SnSi3C2Ge2 [Pmm2], +1.6% biaxial strain in the (001) plane by r²SCAN -> distance from silicon to the furthest atom in its first coordination sphere 2.312 angstrom, perpendicular strain ε_⊥ along the (001) normal -2.752 %